Simulation summary

Na$_4$BaTi$_2$Si$_{10}$B$_2$O$_{30}$ [P$\bar{1}$] was studied in r2SCAN+rVV10, where its crystallographic density D$_x$ equals 3.15 g/cm3, its E$_{compound}$ − E$_{competing}$ phases equals -6 meV per atom and its E$_{coh}$ equals 6.33 eV atom⁻¹. Experiment gives Na4BaTi2Si10B2O30 (leucosphenite, C2/m) a density of 3.09 g/cm³ (calculated from X-ray cell). Within DFT-r2SCAN, Os$_4$SeS$_7$ [R3] is found to have a crystallographic density D$_x$ of 9.62 g/cm3, an E$_{compound}$ − E$_{competing}$ phases of 18 meV per atom and an E$_{coh}$ of 5.05 eV atom⁻¹. 4H-InN [P6$_3$mc] was studied in r2SCAN+rVV10, where its crystallographic density D$_x$ equals 6.91 g/cm3, its E$_{compound}$ − E$_{competing}$ phases equals 7 meV per atom and its E$_{coh}$ equals 3.87 eV atom⁻¹. As measured, InN (wurtzite, P63mc) has a density of 6810 kg/m³ (300 K) and a cohesive energy of 175 kcal/mol. Within DFT-r2SCAN, BaZn2As2 [P-3m1] is found to have a crystallographic density D$_x$ of 5.73 g/cm3 and an E$_{compound}$ − E$_{competing}$ phases of 40 meV per atom. Li2CuAsS4 [I-4] was studied in DFT-r2SCAN, where its crystallographic density D$_x$ equals 2.97 g/cm3, its E$_{compound}$ − E$_{competing}$ phases equals 8 meV per atom and its E$_{coh}$ equals 3.45 eV atom⁻¹. HfTiN$_2$ [P6$_3$/mmc] was studied in DFT-r2SCAN, where its crystallographic density D$_x$ equals 9.92 g/cm3, its E$_{compound}$ − E$_{competing}$ phases equals 106 meV per atom, its E$_{coh}$ equals 6.98 eV atom⁻¹ and its DOS at the Fermi level equals 0.27 per eV per atom. KCa4Hg2TlC16 [C2/m] was studied in r2SCAN+rVV10, where its crystallographic density D$_x$ equals 4.34 g/cm3, its E$_{compound}$ − E$_{competing}$ phases equals 43 meV per atom, its E$_{coh}$ equals 5.86 eV atom⁻¹ and its DOS at the Fermi level equals 0.30 per eV per atom. Within vdW-DF3-opt2, CaSb$_2$Br$_2$ [P$\bar{3}$m1] is found to have a crystallographic density D$_x$ of 4.34 g/cm3. Within DFT-r2SCAN, Ba$_2$Sc$_4$Os$_2$SnGe [P4/nmm] is found to have a crystallographic density D$_x$ of 6.73 g/cm3, an E$_{compound}$ − E$_{competing}$ phases of 3 meV per atom, an E$_{coh}$ of 5.03 eV atom⁻¹ and a DOS at the Fermi level of 0.09 per eV per atom. SrO [P63/mmc] was studied in DFT-r2SCAN, where its crystallographic density D$_x$ equals 5.04 g/cm3, its E$_{compound}$ − E$_{competing}$ phases equals 48 meV per atom and its E$_{coh}$ equals 5.25 eV atom⁻¹. Experimentally, SrO (cubic, Fm-3m) has a density of 5.1 g/cm³ (298 K). Experimentally, SrO (rock salt, Fm-3m) has a cohesive energy of 239.8 kcal/mol. Ba$_2$PdF$_6$ [Cmce] was studied in r2SCAN+rVV10, where its crystallographic density D$_x$ equals 5.68 g/cm3, its E$_{compound}$ − E$_{competing}$ phases equals -4 meV per atom and its E$_{coh}$ equals 4.88 eV atom⁻¹. Within DFT-r2SCAN, Zr$_3$Tl$_2$N$_2$ [P$\bar{3}$m1] is found to have a crystallographic density D$_x$ of 9.67 g/cm3, an E$_{coh}$ of 5.52 eV atom⁻¹ and a DOS at the Fermi level of 0.516 per eV per atom. Ba$_3$CaTi$_4$O$_{12}$ [Im$\bar{3}$m] was studied in DFT-r2SCAN, where its crystallographic density D$_x$ equals 5.59 g/cm3, its E$_{compound}$ − E$_{competing}$ phases equals 32 meV per atom and its E$_{coh}$ equals 6.44 eV atom⁻¹. CuAu-ordered GaAlAs$_2$ was studied in DFT-r2SCAN, where its crystallographic density D$_x$ equals 4.48 g/cm3, its E$_{compound}$ − E$_{competing}$ phases equals 4 meV per atom and its E$_{coh}$ equals 3.58 eV atom⁻¹. Sc$_3$MgB$_4$F [P3m1] was studied in DFT-r2SCAN, where its crystallographic density D$_x$ equals 3.27 g/cm3, its E$_{compound}$ − E$_{competing}$ phases equals 59 meV per atom, its E$_{coh}$ equals 5.57 eV atom⁻¹ and its DOS at the Fermi level equals 0.30 per eV per atom. BaSi$_2$B$_2$O$_8$ [Pnma] was studied in DFT-r2SCAN, where its crystallographic density D$_x$ equals 3.75 g/cm3, its E$_{compound}$ − E$_{competing}$ phases equals -14 meV per atom and its E$_{coh}$ equals 6.57 eV atom⁻¹. Within r2SCAN+U, PbMnTeO$_6$ [P312] is found to have a crystallographic density D$_x$ of 6.57 g/cm3 and an E$_{compound}$ − E$_{competing}$ phases of -54 meV per atom. As measured, PbMnTeO6 (kuranakhite) has a density of 6.7 g/cm³ (X-ray density). Mg$_2$InTaO$_6$ [R3] was studied in DFT-PBEsol, where its crystallographic density D$_x$ equals 6.52 g/cm3 and its E$_{compound}$ − E$_{competing}$ phases equals 24 meV per atom. Within vdW-DF3-opt2, Si39P2Se40S39 [P1] is found to have a crystallographic density D$_x$ of 3.15 g/cm3 and an E$_{compound}$ − E$_{competing}$ phases of 26 meV per atom. Rb4In2SnTa2O12 [P-3m1] was studied in DFT-r2SCAN, where its crystallographic density D$_x$ equals 6.98 g/cm3 and its E$_{compound}$ − E$_{competing}$ phases equals 53 meV per atom. Within r2SCAN+rVV10, Pt$_8$GaAs [P4/m] is found to have a crystallographic density D$_x$ of 18.51 g/cm3, an E$_{compound}$ − E$_{competing}$ phases of 178 meV per atom, an E$_{coh}$ of 5.61 eV atom⁻¹ and a DOS at the Fermi level of 1.05 per eV per atom. Within DFT-r2SCAN, Fe$_4$CoGa$_2$ [R$\bar{3}$m] is found to have a crystallographic density D$_x$ of 8.26 g/cm3, an E$_{compound}$ − E$_{competing}$ phases of 64 meV per atom, an E$_{coh}$ of 4.25 eV atom⁻¹ and a DOS at the Fermi level of 0.61 per eV per atom. Within DFT-r2SCAN, MgIrGe [Pnma] is found to have a crystallographic density D$_x$ of 9.81 g/cm3, an E$_{compound}$ − E$_{competing}$ phases of -45 meV per atom, an E$_{coh}$ of 4.77 eV atom⁻¹ and a DOS at the Fermi level of 0.36 per eV per atom. Within DFT-r2SCAN, Sc$_3$HfN [P3m1] is found to have a crystallographic density D$_x$ of 5.64 g/cm3, an E$_{compound}$ − E$_{competing}$ phases of 68 meV per atom, an E$_{coh}$ of 5.46 eV atom⁻¹ and a DOS at the Fermi level of 0.52 per eV per atom.